We ran HSE06 at r²SCAN's lattice on Cu on Ga's site next to N on As's site in zinc-blende GaAs [F-43m] (charge -2, C3v symmetry) and found that its average distance between the defect N and its 3 neighbouring Ga atoms in a supercell of 64 lattice sites sampled at a single k-point is 1.983 Å.
We ran RPBE at r²SCAN's lattice on a Mg_Ga-N_P pair in GaP (defect charge -1, point group C3v) and found that its average distance between the defect N and its 3 neighbouring Ga atoms in a supercell of 64 lattice sites sampled at a single k-point is 2.020 Å and its Mg–N bond length at the defect (64-site supercell, single k-point) is 2.104 Å.